DD-r2SCANH predicts that tantala (Ta2O5) (C2/m) (+1.2% [100] uniaxial strain) has a computed band-gap energy of 5.79 eV. In the lab, unstrained Ta2O5 (phase not stated) shows a band gap of 4.2 eV (300 K).